First-principles data

HSE predicts that Ti6O (P-31m) (+3.6% uniaxial strain along [0001], other dimensions held) has a DOS near E$_F$ (about ±0.2 eV) of 0.491 states/eV per atom, a strain energy of 17.81 meV per atom and a stress along the uniaxial loading direction (positive for tension) of 10.26 GPa.